First-principles data

When CdSrCrBiSe6 (space group F-43m) is calculated with SevenNet-l3i5 (machine-learned potential) (remark: without LO-TO splitting), the maximum zone-center phonon frequency (no LO-TO splitting) is 220 1/cm. We ran PET-OMat-S (machine-learned potential) on a sheet of Cu2WS4 (+2% biaxial strain in its plane) (remark: without LO-TO splitting) and found that its maximum zone-center phonon frequency (no LO-TO splitting) is 442 1/cm. When rutile-type IrO$_{2}$ (ε_[001] = +1%, uniaxial) is calculated with DFT-LDA (remark: without LO-TO splitting), the maximum zone-center phonon frequency (no LO-TO splitting) is 790 1/cm. In the lab, unstrained IrO2 (rutile, P42/mnm) shows a highest zone-centre phonon of 752 cm⁻¹ (A1g, highest of Raman-active modes only, Raman scattering). We ran GFN1-xTB (tight binding) on PbSi$_{11}$ (space group Cm) (remark: without LO-TO splitting) and found that its maximum zone-center phonon frequency (no LO-TO splitting) is 443 1/cm. We ran DFT (PBEsol) on Pb$_{2}$NbZrO$_{6}$ (space group P4/mmm) (remark: without LO-TO splitting) and found that its maximum zone-center phonon frequency (no LO-TO splitting) is 676 1/cm. When AlP (space group P63mc) (on the lattice of AlAs) is calculated with DFT (PBEsol) (remark: without LO-TO splitting), the maximum zone-center phonon frequency (no LO-TO splitting) is 377 1/cm. We ran DFT (PBE) on Cs$_{2}$FI (space group R$\bar{3}$m) (at a pressure of 1.5 GPa) (remark: without LO-TO splitting) and found that its maximum zone-center phonon frequency (no LO-TO splitting) is 147 1/cm. We ran DFT (PBEsol) on CsSbP$_{2}$O$_{8}$ (space group P$\bar{3}$) (ε_[0001] = +1.6%, uniaxial) (remark: without LO-TO splitting) and found that its maximum zone-center phonon frequency (no LO-TO splitting) is 1218 1/cm.